Relaxed structures from a DFT study of interstitial H at the (011) twin boundary in monoclinic HfO2

They can include metastable forms and reference structures, such as a clean host or a free molecule. Learned potentials proposed many of the starting structures, and made any amorphous part.

A periodic cell (HHf108O216, charge +1), relaxed in r2SCAN:
325
Lattice="9.3556 -7.3571 0 5.9847 7.3571 0 -0.0218 0.1695 32.8333" pbc="T T T"
O 9.481 -6.583 0.174
O 5.239 0.774 0.174
O 10.352 0.775 0.174
O 5.788 -1.804 1.06
O 10.901 -1.803 1.061
O 6.658 5.553 1.062
Hf 8.856 -4.85 1.415
O 8.166 -2.741 1.399
O 2.868 1.103 1.375
O 7.98 1.104 1.377
O 13.094 1.103 1.377
Hf 4.614 2.508 1.415
Hf 9.727 2.508 1.416
O 3.923 4.617 1.4
O 9.036 4.616 1.4
Hf 4.164 -0.713 1.599
Hf 9.277 -0.712 1.601
Hf 14.39 -0.713 1.601
O 5.471 -4.27 2.266
O 10.585 -4.269 2.265
O 6.342 3.088 2.267
O 9.39 -6.576 2.639
O 5.147 0.781 2.64
O 10.261 0.781 2.64
Hf 6.619 -2.633 2.907
Hf 11.731 -2.633 2.909
Hf 7.489 4.724 2.91
O 2.545 -0.707 3.148
O 7.658 -0.706 3.149
O 12.771 -0.706 3.15
O 7.754 -4.489 3.316
Hf 1.901 1.326 3.294
Hf 7.013 1.326 3.298
Hf 12.127 1.326 3.298
O 3.512 2.869 3.316
O 8.626 2.869 3.316
O 4.844 -1.747 3.418
O 9.957 -1.746 3.421
O 5.715 5.612 3.423
O 10.181 -5.271 4.864
O 7.252 -2.572 4.944
O 12.363 -2.572 4.946
O 5.94 2.087 4.868
O 11.052 2.086 4.868
O 8.121 4.785 4.946
Hf 3.742 -1.081 4.998
Hf 8.854 -1.079 5.001
Hf 13.964 -1.081 5.003
O 3.072 0.956 5.099
O 8.187 0.957 5.101
O 13.299 0.955 5.103
Hf 8.391 -4.443 5.363
Hf 4.149 2.913 5.364
Hf 9.262 2.915 5.365
O 5.482 -0.491 5.916
O 10.593 -0.491 5.921
O 6.346 6.864 5.929
O 4.424 -2.846 5.981
O 9.535 -2.846 5.985
O 5.292 4.508 5.985
Hf 1.502 1.081 6.603
Hf 6.617 1.081 6.61
Hf 11.728 1.079 6.609
O 6.827 -4.338 6.864
Hf 6.193 -2.291 6.862
Hf 11.3 -2.292 6.869
O 2.585 3.021 6.865
O 7.697 3.021 6.863
Hf 7.056 5.062 6.869
O 2.643 -0.806 6.982
O 7.756 -0.799 6.992
O 12.868 -0.805 6.993
O 9.101 -5.387 7.174
O 4.853 1.96 7.176
O 9.968 1.969 7.179
O 5.061 -1.651 8.449
O 10.165 -1.649 8.459
O 5.913 5.687 8.464
O 2.148 1.121 8.638
O 7.263 1.133 8.649
O 12.371 1.122 8.646
Hf 7.957 -4.758 8.735
Hf 3.716 2.606 8.739
Hf 8.831 2.612 8.742
O 7.332 -2.707 8.759
O 12.432 -2.708 8.767
O 8.195 4.652 8.761
Hf 3.294 -0.768 8.979
Hf 8.403 -0.759 9.007
Hf 13.507 -0.774 9.009
O 5.48 3.16 9.645
O 10.598 3.166 9.646
O 8.666 -6.562 9.7
O 9.715 -4.199 9.653
O 4.419 0.803 9.718
O 9.535 0.813 9.719
Hf 5.782 -2.605 10.237
Hf 10.862 -2.603 10.249
Hf 6.618 4.76 10.253
O 1.722 -0.664 10.497
O 6.836 -0.635 10.528
O 11.945 -0.641 10.534
Hf 10.406 -5.973 10.592
Hf 6.162 1.401 10.615
Hf 11.276 1.399 10.612
O 6.897 -4.463 10.685
O 3.985 -1.783 10.741
O 2.646 2.89 10.678
O 7.761 2.916 10.706
O 9.08 -1.769 10.763
O 4.833 5.578 10.781
O 9.272 -5.329 12.204
Hf 2.924 -1.052 12.246
O 5.066 2.077 12.217
O 10.179 2.071 12.216
O 11.513 -2.552 12.318
O 6.395 -2.537 12.313
Hf 8.015 -1.006 12.322
Hf 13.097 -1.018 12.322
O 2.232 1.005 12.426
O 7.285 4.843 12.373
O 7.367 1.03 12.486
O 12.479 1.019 12.485
Hf 7.51 -4.388 12.707
Hf 3.261 2.917 12.691
Hf 8.403 2.951 12.724
O 4.759 -0.453 12.996
O 9.884 -0.466 12.996
O 5.672 6.836 12.995
O 8.689 -2.774 13.348
O 4.4 4.547 13.39
O 9.553 4.603 13.376
Hf 9.899 -6.3 14.001
Hf 5.769 1.035 14.032
Hf 10.861 1.03 14.025
O 5.981 -4.278 14.235
O 11.067 -4.325 14.225
Hf 5.309 -2.176 14.217
Hf 10.405 -2.19 14.228
H 2.899 0.232 14.241
Hf 6.074 5.126 14.227
O 7.059 -0.784 14.258
O 12.167 -0.785 14.263
O 2.249 -0.505 14.327
O 6.835 3.049 14.254
O 4.047 2.018 14.549
O 8.335 -5.215 14.563
O 9.239 2.13 14.572
O 5.567 6.933 15.408
O 4.726 -0.456 15.481
O 9.794 -0.447 15.456
Hf 7.223 -4.449 16.021
O 11.591 -2.55 16.021
O 6.45 -2.528 16.046
Hf 2.946 2.851 16.008
Hf 8.14 2.935 16.005
O 7.378 4.906 15.952
Hf 7.919 -0.877 16.092
Hf 13.037 -0.877 16.092
O 6.934 1.115 16.11
O 12.024 1.111 16.103
O 8.963 -2.746 16.204
O 1.781 1.111 16.192
O 4.771 4.631 16.153
O 3.853 -2.785 16.284
Hf 2.921 -0.94 16.291
O 8.389 -5.247 17.48
O 4.159 2.119 17.46
O 9.257 2.107 17.485
Hf 6.076 4.97 17.74
Hf 5.267 -2.409 17.829
Hf 10.327 -2.389 17.756
O 11.843 -0.874 17.834
O 5.992 -4.369 17.908
O 11.099 -4.345 17.917
O 1.593 -0.896 17.906
O 6.725 -0.858 17.861
O 6.871 3.028 17.867
Hf 10.002 -6.331 18.011
Hf 10.873 1.023 18.007
Hf 5.785 1.052 17.982
O 4.185 -0.573 18.127
O 14.44 -0.557 18.141
O 9.35 -0.556 18.191
O 8.744 -2.934 18.981
O 4.511 4.423 18.956
O 9.635 4.425 19.019
Hf 7.548 -4.518 19.365
Hf 3.294 2.851 19.355
Hf 8.41 2.853 19.363
O 7.301 0.974 19.544
O 2.191 0.958 19.561
O 12.409 0.952 19.555
Hf 2.789 -1.104 19.703
Hf 7.931 -1.084 19.671
Hf 13.033 -1.093 19.661
O 6.367 -2.536 19.766
O 11.49 -2.533 19.767
O 4.923 1.666 19.841
O 7.244 4.796 19.785
O 9.159 -5.692 19.869
O 10.035 1.675 19.862
O 4.123 -1.423 21.187
O 9.23 -1.433 21.181
O 4.984 5.92 21.172
O 6.861 -4.504 21.361
O 7.734 2.841 21.37
O 2.621 2.855 21.358
O 6.844 -0.617 21.546
Hf 1.053 1.398 21.464
Hf 6.159 1.393 21.453
Hf 11.275 1.394 21.461
O 1.724 -0.623 21.559
O 11.954 -0.619 21.553
Hf 5.723 -2.581 21.787
Hf 10.84 -2.577 21.778
Hf 6.588 4.77 21.786
O 9.593 -4.126 22.163
O 5.342 3.226 22.156
O 10.462 3.232 22.167
O 8.768 -6.502 22.579
O 4.522 0.857 22.576
O 9.638 0.856 22.579
Hf 3.294 -0.69 23.025
Hf 8.405 -0.691 23.019
Hf 13.518 -0.691 23.015
O 7.298 -2.648 23.229
O 12.412 -2.649 23.229
O 8.169 4.708 23.23
Hf 7.966 -4.676 23.326
Hf 3.72 2.681 23.326
Hf 8.832 2.679 23.326
O 2.159 1.226 23.422
O 7.27 1.221 23.423
O 12.387 1.226 23.422
O 4.93 -1.798 23.595
O 10.043 -1.797 23.592
O 5.796 5.555 23.593
O 9.215 -5.065 24.868
O 4.972 2.293 24.867
O 10.085 2.291 24.868
O 2.623 -0.727 25.038
O 7.738 -0.729 25.037
O 12.85 -0.727 25.034
O 6.846 -4.213 25.231
Hf 6.178 -2.188 25.158
Hf 11.289 -2.187 25.154
O 2.602 3.143 25.231
O 7.715 3.143 25.231
Hf 7.046 5.169 25.155
Hf 1.491 1.184 25.459
Hf 6.605 1.183 25.457
Hf 11.718 1.183 25.456
O 5.372 -0.363 25.887
O 10.487 -0.363 25.888
O 6.244 6.995 25.886
O 4.545 -2.736 26.295
O 9.658 -2.736 26.294
O 5.416 4.621 26.295
Hf 8.416 -4.285 26.697
Hf 4.174 3.072 26.697
Hf 9.287 3.071 26.696
O 3.06 1.114 26.91
O 8.173 1.114 26.909
O 13.287 1.114 26.909
Hf 3.736 -0.901 27.021
Hf 8.85 -0.901 27.02
Hf 13.962 -0.901 27.02
O 7.276 -2.356 27.1
O 12.39 -2.355 27.099
O 8.147 5.002 27.099
O 10.029 -5.428 27.276
O 5.787 1.931 27.276
O 10.901 1.93 27.276
O 4.975 -1.186 28.603
O 10.089 -1.186 28.603
O 5.846 6.171 28.602
O 7.771 -4.323 28.697
O 3.529 3.035 28.697
O 8.642 3.034 28.697
Hf 1.973 1.589 28.806
Hf 7.086 1.589 28.806
Hf 12.2 1.589 28.806
O 2.601 -0.464 28.907
O 7.715 -0.463 28.907
O 12.828 -0.463 28.907
Hf 6.602 -2.356 29.118
Hf 11.716 -2.357 29.117
Hf 7.473 5.001 29.117
O 5.385 -3.924 29.472
O 10.498 -3.924 29.472
O 6.256 3.433 29.473
O 9.884 -6.306 30.256
O 5.642 1.051 30.255
O 10.755 1.051 30.255
Hf 4.126 -0.533 30.468
Hf 9.239 -0.533 30.468
Hf 14.352 -0.533 30.468
O 8.151 -2.511 30.569
O 3.149 1.369 30.622
O 8.262 1.369 30.622
O 13.376 1.369 30.622
O 3.909 4.846 30.569
O 9.022 4.846 30.569
Hf 8.926 -4.477 30.706
Hf 4.684 2.88 30.706
Hf 9.798 2.88 30.706
O 5.755 -1.603 30.981
O 10.869 -1.603 30.981
O 6.627 5.754 30.981
O 10.311 -4.11 32.233
O 6.069 3.247 32.234
O 11.183 3.247 32.232
O 7.694 -4.334 32.448
O 2.99 -0.617 32.361
O 8.104 -0.617 32.361
O 13.217 -0.617 32.361
Hf 1.979 1.382 32.383
Hf 7.093 1.382 32.384
Hf 12.206 1.382 32.385
O 3.451 3.023 32.448
O 8.565 3.023 32.448
Hf 6.895 -2.414 32.456
Hf 12.008 -2.413 32.457
Hf 7.765 4.944 32.458

A periodic cell (HHf108O216, charge +1), relaxed in r2SCAN:
325
Lattice="9.3556 -7.3571 0 5.9847 7.3571 0 -0.0218 0.1695 32.8333" pbc="T T T"
O 9.629 -6.734 0.223
O 5.387 0.624 0.223
O 10.5 0.624 0.223
O 5.93 -1.96 1.112
O 11.044 -1.96 1.112
O 6.802 5.397 1.112
O 3.012 0.946 1.429
O 8.125 0.946 1.429
O 13.239 0.946 1.429
Hf 8.998 -5.006 1.473
O 8.308 -2.897 1.454
Hf 4.755 2.351 1.473
Hf 9.869 2.351 1.473
O 4.066 4.46 1.454
O 9.179 4.46 1.454
Hf 4.306 -0.871 1.654
Hf 9.42 -0.871 1.654
Hf 14.533 -0.871 1.654
O 10.728 -4.427 2.317
O 6.486 2.93 2.317
O 11.599 2.93 2.317
O 9.533 -6.734 2.69
O 5.29 0.623 2.69
O 10.404 0.623 2.691
Hf 6.759 -2.79 2.963
Hf 11.872 -2.79 2.963
Hf 7.63 4.567 2.963
O 2.686 -0.865 3.201
O 7.799 -0.864 3.202
O 12.912 -0.865 3.201
Hf 2.043 1.167 3.349
Hf 12.269 1.168 3.35
O 7.896 -4.647 3.368
Hf 7.155 1.168 3.35
O 3.654 2.71 3.368
O 8.768 2.71 3.368
O 4.984 -1.904 3.473
O 10.097 -1.904 3.473
O 5.855 5.454 3.473
O 10.32 -5.43 4.917
O 6.078 1.926 4.918
O 11.191 1.927 4.918
O 7.388 -2.732 4.997
O 12.502 -2.732 4.997
O 8.26 4.626 4.997
Hf 3.878 -1.24 5.056
Hf 8.991 -1.24 5.056
Hf 14.104 -1.24 5.055
O 3.212 0.796 5.153
O 8.325 0.797 5.154
O 13.438 0.796 5.154
Hf 8.53 -4.602 5.418
Hf 4.288 2.755 5.418
Hf 9.402 2.755 5.418
O 4.561 -3.007 6.036
O 9.673 -3.007 6.034
O 5.617 -0.652 5.973
O 10.73 -0.652 5.973
O 5.432 4.35 6.034
O 6.487 6.705 5.974
Hf 1.64 0.92 6.658
Hf 6.753 0.92 6.661
Hf 11.865 0.92 6.659
O 6.964 -4.497 6.916
Hf 6.326 -2.451 6.921
Hf 11.438 -2.453 6.921
O 2.722 2.86 6.914
O 7.834 2.86 6.916
Hf 7.197 4.905 6.92
O 2.779 -0.964 7.042
O 7.893 -0.963 7.042
O 13.006 -0.965 7.042
O 9.236 -5.549 7.225
O 4.992 1.806 7.229
O 10.106 1.806 7.227
O 5.185 -1.813 8.508
O 10.295 -1.815 8.508
O 6.054 5.537 8.507
O 2.283 0.964 8.693
O 7.393 0.963 8.698
O 12.507 0.963 8.695
Hf 8.091 -4.912 8.788
O 7.457 -2.866 8.816
O 12.566 -2.868 8.813
Hf 3.85 2.446 8.792
Hf 8.962 2.445 8.791
O 8.328 4.49 8.814
Hf 3.423 -0.929 9.057
Hf 8.534 -0.927 9.059
Hf 13.648 -0.933 9.055
O 9.855 -4.356 9.693
O 5.615 2.998 9.698
O 10.727 3.002 9.694
O 8.801 -6.717 9.75
O 4.554 0.646 9.77
O 9.672 0.646 9.76
Hf 5.887 -2.762 10.297
Hf 10.995 -2.763 10.298
Hf 6.76 4.593 10.296
O 1.852 -0.808 10.573
O 6.962 -0.799 10.579
O 12.076 -0.806 10.575
Hf 1.189 1.23 10.643
Hf 11.415 1.234 10.647
O 7.027 -4.624 10.735
Hf 6.296 1.237 10.662
O 2.787 2.733 10.737
O 7.903 2.73 10.738
O 4.1 -1.937 10.817
O 9.212 -1.93 10.822
O 4.962 5.406 10.813
O 9.415 -5.472 12.238
O 5.19 1.911 12.275
O 10.312 1.9 12.258
O 6.519 -2.709 12.369
O 11.637 -2.713 12.371
Hf 3.029 -1.174 12.365
Hf 8.123 -1.17 12.368
Hf 13.239 -1.186 12.359
O 7.404 4.64 12.364
O 2.373 0.86 12.517
O 7.484 0.871 12.534
O 12.605 0.856 12.524
Hf 7.651 -4.571 12.753
Hf 3.413 2.788 12.757
Hf 8.537 2.781 12.758
O 4.889 -0.62 13.046
O 5.763 6.706 13.002
O 9.98 -0.627 13.062
O 8.796 -2.935 13.416
O 4.558 4.427 13.45
O 9.679 4.428 13.431
Hf 0.716 0.835 14.005
Hf 5.857 0.879 14.075
Hf 10.99 0.876 14.051
O 11.16 -4.487 14.239
Hf 6.322 4.98 14.237
O 6.119 -4.46 14.291
Hf 5.436 -2.356 14.257
Hf 10.519 -2.352 14.261
O 2.052 -0.94 14.296
O 7.172 -0.927 14.304
O 12.254 -0.944 14.281
O 6.993 2.908 14.3
O 8.483 -5.425 14.61
O 4.204 1.956 14.64
O 9.369 1.95 14.621
O 4.81 -0.61 15.511
O 9.95 -0.636 15.542
O 5.61 6.648 15.47
Hf 2.882 2.572 16.005
Hf 7.401 -4.608 16.055
O 11.757 -2.753 16.054
O 6.602 -2.685 16.063
Hf 2.942 -1.086 16.103
Hf 8.046 -1.04 16.111
Hf 13.107 -1.035 16.079
O 1.78 0.892 16.135
Hf 8.268 2.748 16.064
O 7.481 4.684 16.097
O 12.193 0.919 16.154
O 7.048 0.96 16.162
O 3.988 -2.912 16.282
O 9.108 -2.929 16.256
O 4.992 4.405 16.33
H 4.858 3.495 16.69
O 4.309 2.035 17.437
O 8.525 -5.415 17.545
O 9.415 1.932 17.53
Hf 5.38 -2.53 17.816
Hf 10.476 -2.531 17.802
O 6.134 -4.505 17.932
O 1.86 -0.98 17.907
O 6.921 -1.02 17.883
O 12.038 -1.043 17.883
Hf 6.374 4.883 17.94
O 11.221 -4.532 17.951
Hf 5.924 0.885 18.046
O 7.029 2.869 17.959
Hf 0.775 0.879 18.133
Hf 11.044 0.864 18.056
O 4.454 -0.676 18.295
O 9.555 -0.71 18.293
O 5.344 6.663 18.332
O 8.904 -3.086 19.019
O 4.687 4.286 19.016
O 9.774 4.286 19.029
Hf 7.676 -4.644 19.405
Hf 3.445 2.733 19.396
Hf 8.589 2.689 19.408
O 2.35 0.829 19.635
O 7.447 0.809 19.598
O 12.572 0.804 19.602
Hf 3.011 -1.212 19.744
Hf 8.083 -1.243 19.718
Hf 13.195 -1.245 19.724
O 6.524 -2.694 19.809
O 11.643 -2.699 19.802
O 7.411 4.705 19.823
O 9.317 -5.796 19.945
O 10.206 1.534 19.91
O 5.079 1.572 19.884
O 4.287 -1.587 21.247
O 9.38 -1.598 21.233
O 5.141 5.764 21.24
O 7.022 -4.652 21.415
O 2.788 2.724 21.409
O 7.891 2.714 21.399
Hf 11.439 1.245 21.516
Hf 1.221 1.257 21.533
Hf 6.316 1.254 21.497
O 1.898 -0.764 21.615
O 6.998 -0.766 21.596
O 12.113 -0.774 21.598
Hf 5.892 -2.732 21.837
Hf 10.997 -2.725 21.833
Hf 6.756 4.636 21.846
O 9.764 -4.274 22.246
O 5.518 3.084 22.226
O 10.625 3.081 22.221
O 8.926 -6.652 22.632
O 4.674 0.714 22.607
O 9.79 0.708 22.615
Hf 3.457 -0.838 23.082
Hf 8.561 -0.839 23.067
Hf 13.677 -0.841 23.073
O 7.463 -2.799 23.284
O 12.573 -2.794 23.286
O 8.334 4.559 23.286
Hf 8.123 -4.828 23.383
Hf 3.883 2.539 23.378
Hf 8.993 2.531 23.376
O 2.322 1.082 23.478
O 7.427 1.078 23.464
O 12.542 1.072 23.471
O 5.096 -1.943 23.646
O 10.208 -1.932 23.641
O 5.964 5.414 23.647
O 9.367 -5.222 24.925
O 5.125 2.135 24.918
O 10.238 2.135 24.917
O 2.782 -0.874 25.09
O 7.894 -0.874 25.085
O 13.009 -0.875 25.089
Hf 6.336 -2.337 25.212
Hf 11.446 -2.336 25.209
Hf 7.207 5.019 25.215
O 7.001 -4.366 25.282
O 2.759 2.995 25.284
O 7.872 2.991 25.282
Hf 1.649 1.034 25.514
Hf 6.763 1.033 25.507
Hf 11.875 1.032 25.511
O 5.531 -0.513 25.942
O 10.645 -0.514 25.945
O 6.404 6.843 25.945
O 4.698 -2.887 26.342
O 9.81 -2.886 26.34
O 5.57 4.47 26.343
Hf 9.442 2.919 26.749
Hf 8.571 -4.437 26.752
Hf 4.329 2.92 26.751
O 3.216 0.963 26.964
O 8.329 0.962 26.961
O 13.442 0.963 26.963
Hf 3.893 -1.052 27.076
Hf 9.004 -1.052 27.074
Hf 14.117 -1.052 27.075
O 7.431 -2.507 27.152
O 12.545 -2.506 27.152
O 8.303 4.85 27.151
O 10.187 -5.576 27.329
O 5.945 1.78 27.324
O 11.058 1.781 27.325
O 7.924 -4.474 28.75
O 5.128 -1.34 28.655
O 10.24 -1.341 28.655
O 3.682 2.882 28.749
O 8.795 2.882 28.747
O 5.999 6.018 28.656
Hf 2.127 1.437 28.861
Hf 7.239 1.437 28.859
Hf 12.353 1.437 28.86
O 2.755 -0.616 28.959
O 7.868 -0.616 28.958
O 12.981 -0.616 28.959
Hf 6.755 -2.509 29.172
Hf 11.868 -2.509 29.171
Hf 7.626 4.848 29.171
O 5.536 -4.077 29.522
O 10.651 -4.077 29.524
O 6.408 3.28 29.522
O 0.679 0.898 30.306
O 5.792 0.898 30.304
O 10.905 0.898 30.304
Hf 4.276 -0.687 30.524
Hf 9.389 -0.687 30.523
Hf 14.503 -0.687 30.523
O 8.302 -2.665 30.622
O 4.06 4.692 30.622
O 9.173 4.692 30.622
O 3.3 1.216 30.676
O 8.413 1.216 30.675
O 13.527 1.216 30.675
Hf 9.079 -4.63 30.76
Hf 4.837 2.727 30.76
Hf 9.95 2.727 30.76
O 5.907 -1.755 31.032
O 11.021 -1.754 31.032
O 6.778 5.602 31.032
O 10.467 -4.261 32.28
O 6.226 3.096 32.279
O 11.339 3.096 32.278
O 3.139 -0.772 32.413
O 8.252 -0.772 32.413
O 13.365 -0.772 32.413
Hf 2.127 1.227 32.437
Hf 7.241 1.227 32.437
Hf 12.354 1.227 32.437
O 7.846 -4.489 32.502
Hf 7.041 -2.571 32.511
Hf 12.154 -2.57 32.511
O 3.604 2.868 32.502
O 8.717 2.868 32.502
Hf 7.912 4.786 32.511
